Computed values

Within r²SCAN+U+rVV10, Ag$_6$NiCl$_{12}$ [R$\bar{3}$] is found to have a nearest neighbours (Ni–Cl) of 2.40 Å and a nearest neighbours (Ag–Cl) of 2.45 Å.
Pt$_2$ZrGa [Fm$\bar{3}$m] was studied in r²SCAN, where its nearest neighbours (Pt–Ga) equals 2.80 Å and its nearest neighbours (Pt–Zr) equals 2.80 Å.
TlCaTeBr [R3m] was studied in r²SCAN+rVV10, where its nearest neighbours (Ca–Br) equals 2.99 Å, its nearest neighbours (Ca–Te) equals 3.11 Å and its nearest neighbours (Tl–Te) equals 3.22 Å.
TmZn$_3$ [Pnma] was studied in r²SCAN, where its nearest neighbours (Zn–Zn) equals 2.54 Å and its nearest neighbours (Tm–Zn) equals 2.92 Å.
CoC2O4·4H2O [P-1] was studied in r²SCAN+U+rVV10, where its nearest neighbours (H–O) equals 0.97 Å, its nearest neighbours (C–O) equals 1.25 Å and its nearest neighbours (Co–O) equals 2.02 Å.
LuB$_6$O$_9$(OH)$_3$ [R3c] was studied in r²SCAN, where its nearest neighbours (H–O) equals 0.98 Å, its nearest neighbours (B–O) equals 1.36 Å and its nearest neighbours (Lu–O) equals 2.29 Å.
HfRh$_3$Ga$_2$ [P$\bar{3}$m1] was studied in r²SCAN, where its nearest neighbours (Rh–Ga) equals 2.53 Å and its nearest neighbours (Hf–Rh) equals 2.69 Å.
Within r²SCAN+rVV10, RbNaCeCl$_6$ [P$\bar{3}$1c] is found to have a nearest neighbours (Ce–Cl) of 2.63 Å, a nearest neighbours (Na–Cl) of 2.77 Å and a nearest neighbours (Rb–Cl) of 3.23 Å.
CaZn5Ga2 [Immm] was studied in r²SCAN, where its nearest neighbours (Zn–Ga) equals 2.48 Å and its nearest neighbours (Ca–Ga) equals 3.12 Å.
NaLi$_3$CrSbO$_6$ [C2] was studied in r²SCAN+U, where its nearest neighbours (Sb–O) equals 1.98 Å, its nearest neighbours (Cr–O) equals 1.99 Å, its nearest neighbours (Li–O) equals 2.07 Å and its nearest neighbours (Na–O) equals 2.22 Å.
Within r²SCAN, PuPtGe [Imm2] is found to have a nearest neighbours (Pt–Ge) of 2.56 Å, a nearest neighbours (Pu–Pt) of 3.02 Å and a nearest neighbours (Pu–Ge) of 3.04 Å.
Within r²SCAN+rVV10, Na3CeSb3Se8 [R-3m] is found to have a nearest neighbours (Ce–Se) of 2.86 Å, a nearest neighbours (Sb–Se) of 2.87 Å and a nearest neighbours (Na–Se) of 2.99 Å.
Cs$_4$H$_2$ClF [Imma] was studied in r²SCAN+rVV10, where its nearest neighbours (Cs–F) equals 3.06 Å, its nearest neighbours (Cs–H) equals 3.06 Å and its nearest neighbours (Cs–Cl) equals 3.33 Å.
SrHfWO6 [P-31c] was studied in r²SCAN, where its nearest neighbours (W–O) equals 1.92 Å, its nearest neighbours (Hf–O) equals 2.07 Å and its nearest neighbours (Sr–O) equals 2.55 Å.
TaMoB [Cmcm] was studied in r²SCAN, where its nearest neighbours (B–B) equals 1.89 Å, its nearest neighbours (Ta–B) equals 2.39 Å and its nearest neighbours (Mo–B) equals 2.48 Å.
C$_{15}$H$_{12}$N$_4$O [P$\bar{1}$] was studied in r²SCAN+rVV10, where its nearest neighbours (C–H) equals 1.08 Å, its nearest neighbours (C–N) equals 1.32 Å, its nearest neighbours (N–N) equals 1.32 Å, its nearest neighbours (C–O) equals 1.33 Å and its nearest neighbours (C–C) equals 1.38 Å.